Simulation summary

Task: estimate the DFT-HSE06 result for Bi₂TeS₂ (Pnma).
Answer: calculated least direct gap 1.05 eV

Q: What does DD-r²SCANH with spin-orbit coupling give for CdZn₂Se₃ (Cc)?
A: The calculated band gap is 2.33 eV.